First-principles data

Q: What does PBE0-D3(BJ) give for gaseous Mo(PF3)6?
A: The coordination bond length Mo-P, central atom to ligand is 2.347 Å, the central Mo atomic charge from intrinsic atomic orbitals is -0.68 e and the q_Bader(Mo), central atom is 0.58 e.

Q: What does ωB97X-D3(BJ) give for gaseous Mo(PMe3)2⁻ (sextet, anion of: bis(trimethylphosphine)molybdenum) (remark: a ground state's spin is unsure; more diffuse functions might bind the anion more; the ion is at best metastable)?
A: The r(Mo-P) (center to ligand) is 2.363 Å and the bond angle ∠(P–Mo–P) is 97 deg.